Computed values

r²SCAN gives La3AlVS7 (space group No. 173) a mean La Bader volume of 20.8 Å^3, a mean Al Bader volume of 5.0 Å^3, a mean V Bader volume of 10.8 Å^3 and a mean S Bader volume of 28.2 Å^3. r2SCAN+rVV10 shifted to the HSE06 gap predicts that Na2BaTiSe4 (space group No. 121) has a calculated optical absorption onset relative to Eg of 0.17 eV, a threshold energy for direct absorption of 10 per micrometer of 3.12 eV, an α_direct at λ = 589 nm of 0.00 per μm and an ideal PCE at 0.5 μm absorber thickness (direct transitions only) of 8.2 %.